Simulation summary

tetragonal MgHf2Zr [P4mm, no. 99]; WC; DOS near EF (about ±0.2 eV) 0.897 states/eV per atom; mean carrier speed at the Fermi energy 2.983 10⁵ m/s